{"formula": "Hf₂IrGe₂ (hafnium iridium germanide)", "sg": "P4/mbm", "xc": "r2SCAN", "remark": "metallic, and in good metals electrons carry most of the heat", "Pugh ratio (K/G)": 1.96, "longitudinal sound velocity [km s⁻¹]": 4.74, "sound velocity v_T (shear mode) [km s⁻¹]": 2.61, "average sound velocity [km s⁻¹]": 2.91, "θ_Debye [K]": 336, "κ_L,min [W m⁻¹ K⁻¹]": 0.84}
{"formula": "BaAu2F12", "sg": "P-43m", "xc": "HSE06", "calculated smallest direct gap [eV]": 3.58, "calculated electronic band gap E_g with SOC included [eV]": 3.40, "calculated direct gap E_g,dir with spin-orbit coupling included [eV]": 3.40}
{"formula": "RbK₂SbF₆", "sg": "R3", "xc": "r2SCAN", "electron band mass [mₑ]": 1.60}
{"formula": "intermetallic CaYIr₄", "sg": "F4̄3m", "xc": "r2SCAN", "mean atomic volume [A^3/atom]": 17.8}
{"formula": "Ca2ZnSi", "sg": "Amm2", "xc": "r2SCAN", "ΔE_f [eV/atom]": -0.43}
{"formula": "intermetallic PtAgAu₂", "sg": "Cm", "xc": "r2SCAN", "plasma frequency [eV]": 6.55, "root-mean-square Fermi velocity [×10⁵ m/s]": 8.98, "ρ·λ [×10⁻¹⁶ Ω m²]": 10.6, "min. plasma freq. [eV]": 6.03, "max. plasma freq. [eV]": 7.07, "ρλ product along the best axis [×10⁻¹⁶ Ω m²]": 8.40}
{"formula": "intermetallic Ca₄Pd₃Pt", "sg": "P4/mmm", "xc": "r2SCAN", "average Bader volume of Ca [Å3]": 13.2, "average Bader volume of Pd [Å3]": 28.6, "average Bader volume of Pt [Å3]": 31.6}
{"formula": "intermetallic Mg₆Ir₂Au", "sg": "P3̄m1", "xc": "r2SCAN", "average Bader volume of Mg [Å3]": 6.1, "average Bader volume of Ir [Å3]": 43.3, "average Bader volume of Au [Å3]": 28.9}